First-principles data

1. GaAl3N4 in Pm, Pm order with 38% unlike pairs: DFT (PBEsol) relative energy taking the Pm atomic ordering with 33% unlike-species pairs as zero -0.269 meV/atom